{"formula": "MoNb2", "sg": "P-3m1, no. 164", "xc": "PET-OMAD-S (machine-learned potential)", "E_form [eV per atom]": -0.06}
{"formula": "SnBiSbTe4", "case": "sheet", "xc": "PBE", "E_form [eV per atom]": -0.21}